HCOOH* + Cl* → HCOO* + HCl* on Ru(0001)
functional: optB88-vdW//rev-vdW-DF2
remark: the same calculation in rev-vdW-DF2 missed its lab check
activation energy relative to the separately adsorbed reactants: 0.89 eV

CH3CHC(O)CCHC* + O* → CH2CHC(O)CCHC* + OH* on Mo(110)
functional: RPBE//rev-vdW-DF2
activation energy relative to the separately adsorbed reactants: 1.47 eV